In$_3$AgAs$_2$S$_2$ (P-4m2, No. 115), at 3 GPa; r2SCAN (remark: without LO-TO splitting); highest zone-center phonon: 304 cm-1
Nb4Pd (C2/m); HSE06 (remark: without LO-TO splitting); highest zone-center phonon: 233 cm-1
ordered Ga$_{0.2}$Al$_{0.8}$N (I-4, No. 82); PET-MAD-S 1.6 (machine-learned potential) (remark: without LO-TO splitting); highest zone-center phonon: 728 cm-1
Mo$_3$SSe$_4$Te (Cm, No. 8), -2.4% biaxial strain in the (100) plane; rVV10 (remark: without LO-TO splitting); highest zone-center phonon: 378 cm-1